Within ωB97M-V with measured sublimation enthalpies, the reaction MoCp(CO)2(NO)(g) + 3/2 N2H4(g) → Mo(s) + 4 HCN(g) + 3 CO(g) + 7/2 H2(g) (remark: this method missed its lab check) is found to have a reaction enthalpy at 298 K of 2.52 eV.

the reaction 1/2 [RuF5]2(g) + 5/8 Si2H6(g) → Ru(s) + 5/4 SiF4(g) + 15/8 H2(g) was studied in ωB97M(2) with measured sublimation enthalpies (remark: the same calculation in ωB97M-V missed its lab check), where its reaction enthalpy at 298 K equals -11.30 eV.

the reaction Ir(acac)3(g) + 9/2 CH3OH(g) → Ir(s) + 6 CH3CHO(g) + 3/2 C2H4(g) + 9/2 HCHO(g) (acac: acetylacetonate) was studied in ωB97M(2) with measured sublimation enthalpies (remark: the same calculation in ωB97M-V missed its lab check), where its reaction enthalpy at 298 K equals 6.45 eV.

the reaction 3 Ir(C2H4)2Cp(g) + 5 SiH4(g) → Ir3Si5(s) + 3 CpH(g) + 6 C2H4(g) + 17/2 H2(g) was studied in ωB97M(2) with measured sublimation enthalpies and rev-vdW-DF2's formation energy of the solid (remark: the same calculation in ωB97M-V missed its lab check), where its reaction enthalpy at 298 K equals -3.07 eV.

the reaction MoCl4(g) + 4 SiH3CH3(g) → MoSi2(s) + 2 SiCl2(g) + 6 H2(g) + 4 CH3(g) was studied in CCSD(T) with measured sublimation enthalpies and rev-vdW-DF2's formation energy of the solid, where its reaction enthalpy at 298 K equals 5.66 eV.

Within ωB97M(2) with measured sublimation enthalpies and rev-vdW-DF2's formation energy of the solid, the reaction Sc(N(CH3)2)3(g) + 3/2 [AlCl3]2(g) + 3 H2(g) → Al3Sc(s) + 3 HCN(g) + 3 CH4(g) + 9 HCl(g) (remark: the same calculation in ωB97M-V missed its lab check) is found to have a reaction enthalpy at 298 K of 12.70 eV.

Within CCSD(T) with measured sublimation enthalpies and rev-vdW-DF2's formation energy of the solid, the reaction Nb(CH3O)5(g) + 2 SiH4(g) → NbSi2(s) + 5 CO(g) + 23/2 H2(g) is found to have a reaction enthalpy at 298 K of 5.36 eV.

Within CCSD(T) with measured sublimation enthalpies and rev-vdW-DF2's formation energy of the solid, the reaction TiCl4(g) + 1/2 [AlCl3]2(g) + 7/2 H2(g) → TiAl(s) + 7 HCl(g) is found to have a reaction enthalpy at 298 K of 7.18 eV.